{"compound": "a-SiCN:H with 39 at.% H (modeled as Si36N22C28H54)", "system": "reaction Si-H + HCl → Si-Cl + H2 of one molecule with one Si-H bond, at one 1.49 Å bond picked as typical, with the attacked Si bonded to 1 H, 2 N and 1 C, and the leaving H to 1 Si, at the transition state", "method": "r2SCAN+rVV10", "remark": "the glass is a bond-switching model", "imaginary frequency (rest of the glass fixed) [cm-1]": 500, "distance of the departing hydrogen atom from the attacked silicon atom [Å]": 2.09, "interatomic distance from the attacked Si center to the Cl of the reacting molecule [Å]": 2.84, "interatomic distance between the reacting molecule's Cl and the migrating H [Å]": 2.00, "H···H separation (leaving atom to transferred atom) [Å]": 0.80}